DFT results

Zn3MgSe4 in #121 by r2SCANh (remark: without LO-TO splitting) → highest-frequency Γ mode without LO–TO splitting 297 cm⁻¹
BiSiTe3 in #162 by r2SCAN+rVV10 (remark: without LO-TO splitting) → highest-frequency Γ mode without LO–TO splitting 496 cm⁻¹
beta-MoMgO4 by r²SCAN (remark: without LO-TO splitting) → highest-frequency Γ mode without LO–TO splitting 990 cm⁻¹
HgLiI3 in #36 by r2SCAN+rVV10 (remark: without LO-TO splitting) → highest-frequency Γ mode without LO–TO splitting 224 cm⁻¹
Ca3FeGe2O8 in Pmc21 by r2SCAN+U (remark: without LO-TO splitting) → highest-frequency Γ mode without LO–TO splitting 767 cm⁻¹
RbNb3O12Te2 in #57 by r2SCANh (remark: without LO-TO splitting) → highest-frequency Γ mode without LO–TO splitting 921 cm⁻¹
monoclinic TaBiBa2O6 by r2SCAN0 (remark: without LO-TO splitting) → highest-frequency Γ mode without LO–TO splitting 809 cm⁻¹
Lu4Ba3O9 in #146 by r2SCAN+rVV10 (remark: without LO-TO splitting) → highest-frequency Γ mode without LO–TO splitting 696 cm⁻¹
AlGeSe3 in #162 by r2SCAN+D4 (remark: without LO-TO splitting) → highest-frequency Γ mode without LO–TO splitting 342 cm⁻¹
HgAgLiI4 in #82 by r2SCAN+rVV10 (remark: without LO-TO splitting) → highest-frequency Γ mode without LO–TO splitting 309 cm⁻¹
delafossite AgLuO2 by HSE06 (remark: without LO-TO splitting) → highest-frequency Γ mode without LO–TO splitting 620 cm⁻¹
clinopyroxene FeCaSi2O6 by r2SCAN+U (remark: without LO-TO splitting) → highest-frequency Γ mode without LO–TO splitting 1055 cm⁻¹
Sc2Ge2O7 in #14 by r²SCAN (remark: without LO-TO splitting) → highest-frequency Γ mode without LO–TO splitting 1073 cm⁻¹
ZnCd3Se4 in #215 by HSEsol (remark: without LO-TO splitting) → highest-frequency Γ mode without LO–TO splitting 199 cm⁻¹
Ca(BrO3)2·H2O in P21/c by r2SCAN0 (remark: without LO-TO splitting) → highest-frequency Γ mode without LO–TO splitting 3803 cm⁻¹
ZrSrGeO5 in #15 by r²SCAN (remark: without LO-TO splitting) → highest-frequency Γ mode without LO–TO splitting 852 cm⁻¹